First-principles data

Compound & Symmetry & Case & Method & Remark & Surface energy per unit area [J m⁻²] \\
\hline
hexagonal Y$_{4}$SnC$_{2}$Bi & #187 & (11$\bar{2}$0)-oriented surface, 9.0 Å film & DFT (LDA) & doubtful: it includes the strain energy of another functional's geometry & 1.36 \\